{"formula": "orthorhombic Sc4InN5", "sg": "Immm, no. 71", "case": "+2.4% uniaxial strain along [001]", "xc": "PET-MAD-S 1.6 (machine-learned potential)", "E_strain [meV atom⁻¹]": 7.035, "uniaxial stress (tension positive) [GPa]": 7.943}
{"formula": "orthorhombic Pt2AuAg", "sg": "Pmm2, no. 25", "xc": "SevenNet-0 (machine-learned potential)", "atomic volume [Å^3/atom]": 17}
{"formula": "triclinic BaFe2P2O8", "sg": "P-1, no. 2", "case": "+2.4% uniaxial strain along [010]", "xc": "revTPSS", "total magnetic moment per atom [Bohr magnetons per atom]": 0.6}
{"formula": "tetragonal Ni6MgAlC2", "sg": "P4/mmm, no. 123", "case": "at 15 GPa", "xc": "AM05", "atomic volume [Å^3/atom]": 10}
{"formula": "orthorhombic In2GaAs3", "sg": "Imm2, no. 44", "case": "on the lattice of In2GaP3", "xc": "PBE", "average nearest-neighbour interatomic distance [Å]": 2.457, "average As-site bond length (4 nearest neighbors) [Å]": 2.517}
{"formula": "MgHg3Zn2S6", "sg": "P3m1", "case": "-1.5% uniaxial strain along [0001]", "xc": "PBE", "calculated energy band gap [eV]": 0.4}
{"formula": "InAlNSb", "sg": "P3m1", "xc": "r²SCAN", "DOS within ~0.2 eV of EF [states/eV per atom]": 0.193}
{"formula": "rhombohedral GeSi6C7", "sg": "R3m, no. 160", "case": "+1% uniaxial strain along [11-20]", "xc": "PBE", "me* [m_e]": 0.42}
{"formula": "orthorhombic Cr2V2O7", "sg": "Ima2, no. 46", "xc": "PBE+U", "lattice parameter along the a axis [Å]": 6.749, "cell parameter along the b axis [Å]": 9.860, "unit-cell parameter c [Å]": 7.328}
{"formula": "cubic BaCaZr2O6", "sg": "Fm-3m, no. 225", "xc": "MACE-MPA-0+D3(BJ) (machine-learned potential)", "formation energy from the elements [eV atom⁻¹]": -3.4}
{"formula": "hexagonal TaNbTiN3", "sg": "P-62c, no. 190", "xc": "PBE", "remark": "doubtful: it includes the strain energy of another functional's geometry", "energy relative to the P-6 ordering [meV atom⁻¹]": -10.71}
{"formula": "orthorhombic TiMo2Si6", "sg": "C222, no. 21", "xc": "PBE", "atomic volume [Å^3/atom]": 14}